Computed values

Compound	Space group	Case	Method	Remark	Result
Mg₃CdTe₄	P-43m	point defect Ni_{Mg}, alloy with ordered site occupancies	DD-RSH-CAM	spin-orbit coupling matters here, and is left out; less sure for a partly filled d or f shell; this method missed its lab check	(0/1-) level relative to the valence band maximum 3.19 eV; (0/1-) level's depth below the conduction band minimum 0.17 eV
cubic cadmium telluride	-	point defect Ru_{Cd}, N↑ − N↓ equivalent to 1 μB at q = +1 and 2 μB at q = 0, higher-lying local minimum at q = 0	HISS	a lower electronic state was found; this method missed its lab check	(1+/0) level relative to the valence band maximum 0.45 eV; (1+/0) level's depth below the conduction band minimum 1.39 eV
rhombohedral BTO	-	point defect Be_{Ba}	HSE06 hybrid DFT	the carriers may be the host's own; a charge may not be stable; the host's gap is unsure	(2+/0) level relative to the valence band maximum 1.09 eV; (2+/0) level's depth below the conduction band minimum 3.07 eV
diamond (carbon)	-	O_{C}-Be_{C} complex, total magnetic moment 0 μB for q = 0 and 1 μB for q = -1	r2SCAN meta-GGA	this method missed its lab check	(0/1-) level relative to the valence band maximum 1.71 eV; (0/1-) level's depth below the conduction band minimum 2.65 eV
Al₄Sb₃As	P-43m	point defect Feᵢ, alloy with ordered site occupancies	r2SCAN+rVV10 with HSE06 band edges	a lower state may be missing; spin-orbit coupling matters here, and is left out; less sure for a partly filled d or f shell	(1+/0) level relative to the valence band maximum 1.15 eV; (1+/0) level's depth below the conduction band minimum 0.28 eV
N dopant at the O site of amorphous Ga-Zn-O with cation ratio Ga:Zn = 1:2	-	mean of 3 sites, 4 Zn neighbours of the replaced O	HSE06 hybrid DFT	a learned potential made the glass; not checked against measurements, and a related check on crystals missed	(1+/1-) level relative to the valence band maximum 1.57 eV
InAl₃As₄	P-43m	point defect Nb_{Al}, alloy with ordered site occupancies	HSE06 hybrid DFT	less sure for a partly filled d or f shell	(1+/0) level relative to the valence band maximum 0.72 eV; (1+/0) level's depth below the conduction band minimum 1.43 eV; (0/1-) level relative to the valence band maximum 2.02 eV; (0/1-) level's depth below the conduction band minimum 0.13 eV
Ge4SeS3	P-1	Rh on Ge's site, an ordered alloy, on the 2i site with 2 S + 1 Se neighbours at a mean 2.48 Å	G0W0 from r2SCAN + r2SCAN+rVV10 relaxation energies	a lower state may be missing; less sure for a partly filled d or f shell; not converged with the cell's size; not checked against measurements	(1+/0) level relative to the valence band maximum 0.53 eV; (0/1-) level relative to the valence band maximum 0.86 eV
Al₇BN₈	Cm	point defect Ir_{B}, alloy with ordered site occupancies	HSE06 hybrid DFT	spin-orbit coupling matters here, and is left out; less sure for a partly filled d or f shell; a charge may not be stable; the carriers may be the host's own; the host's gap may be too narrow	(3-/4-) level relative to the valence band maximum 4.94 eV; (3-/4-) level's depth below the conduction band minimum 0.11 eV
added Ag atom in a-Si₄O₅N₂	-	averaged over the lowest-energy site in each cell	r2SCAN+rVV10 on r2SCAN geometries	not checked against measurements; a learned potential made the glass; charge or spin leaves the guest in some cells; inside a band	(2+/1+) level relative to the valence band maximum -0.66 eV
magnesium oxide (MgO)	Fm-3m	point defect Pd_{Mg}, total magnetic moment 2 μB for q = 0 and 1 μB for q = -1	HISS	this method missed its lab check	(0/1-) level relative to the valence band maximum 4.88 eV; (0/1-) level's depth below the conduction band minimum 2.93 eV
baddeleyite-type hafnia	-	V_{O}-N_{O} complex, O sites with 3 Hf ligands, mean bond length 2.08 Å, and 3 Hf ligands, mean bond length 2.08 Å, net spin moment 1 μB when the charge is +2 and 0 μB when it is +1, metastable geometry at charge +1	DD-r2SCAN	one charge is never the lowest (negative U)	(2+/1+) level relative to the valence band maximum 2.40 eV; (2+/1+) level's depth below the conduction band minimum 4.18 eV
HfZrO4	Cmmm	interstitial Mn	HSE06 hybrid DFT	a lower state may be missing; less sure for a partly filled d or f shell; the host's gap may be too narrow; this method missed its lab check	(4+/3+) level relative to the valence band maximum 1.37 eV; (4+/3+) level's depth below the conduction band minimum 3.99 eV; (3+/2+) level relative to the valence band maximum 2.66 eV; (3+/2+) level's depth below the conduction band minimum 2.70 eV; (2+/1+) level relative to the valence band maximum 4.15 eV; (2+/1+) level's depth below the conduction band minimum 1.21 eV
rhombohedral Bi2Se3	R-3m	interstitial Pd	DD-RSH-CAM	a lower state may be missing; spin-orbit coupling matters here, and is left out; less sure for a partly filled d or f shell; a charge may not be stable; this method missed its lab check	(2+/1+) level relative to the valence band maximum 0.09 eV; (2+/1+) level's depth below the conduction band minimum 0.66 eV
2% biaxially compressed free-standing ML 2H-WSe₂ containing one Ta_W defect	-	-	r2SCAN+rVV10	depends on the cell's size; such values missed their lab check	(0/1-) level relative to the valence band maximum 0.46 eV; (0/1-) level's depth below the conduction band minimum 1.31 eV; defect level ε(0/-1) with respect to the vacuum level -4.81 eV
antiferrodistortive STO	-	point defect Cu_{Ti}, N↑ − N↓ equivalent to 1 μB at q = 0 and 2 μB at q = -1, higher-lying local minimum at q = 0	HISS	may be a broken-symmetry spin state; depends on the cell's size; the host itself traps this carrier about as well; may include a distortion of the host itself; this method missed its lab check	(0/1-) level relative to the valence band maximum 0.60 eV; (0/1-) level's depth below the conduction band minimum 3.46 eV